| Formula | Space group | Theory | Result |
|---|---|---|---|
| YMg3Pt3Sn2 intermetallic | Amm2, orthorhombic | GGA-PBE | density 8.87 g/cm³; energy above competing phases 49 meV/atom; cohesive energy 4.27 eV/atom; states at Fermi level 0.49 per eV per atom |
| chromium vanadium fluoride (Cr2VF6) | P2_1/c, monoclinic | r²SCAN+U | density 3.90 g/cm³ |
| Mg8O7(OH)2 | P-1, triclinic | r²SCAN+rVV10 | density 3.37 g/cm³; energy above competing phases 44 meV/atom; cohesive energy 5.05 eV/atom |
| copper magnesium oxide (Cu2MgO4) | C2/c, monoclinic | r²SCAN | density 4.59 g/cm³; energy above competing phases 40 meV/atom; cohesive energy 4.24 eV/atom |
| Sr3Ag2AuBi3 intermetallic | P6_3/mmc, hexagonal | r²SCAN | density 7.97 g/cm³; energy above competing phases 1 meV/atom; cohesive energy 3.14 eV/atom; states at Fermi level 0.031 per eV per atom |
| Gd6Mg2Zn intermetallic | Immm, orthorhombic | GGA-PBE | density 6.75 g/cm³; energy above competing phases 22 meV/atom; cohesive energy 3.01 eV/atom; states at Fermi level 1.29 per eV per atom |
| Lu2Si3O9 | P-62m, hexagonal | r²SCAN+D3 | density 5.36 g/cm³; energy above competing phases 149 meV/atom |
| Ba2Cu3O4Br2 | I4/mmm, tetragonal | r²SCAN+rVV10 | density 5.15 g/cm³; energy above competing phases 3 meV/atom; cohesive energy 4.52 eV/atom |